Computed values

| Formula | Space group | Theory | Shear modulus [GPa] | Young's modulus [GPa] |
|---|---|---|---|---|
| BaPbAl4O8 | P2_1 | DFT (r2SCAN) | 42 | 108 |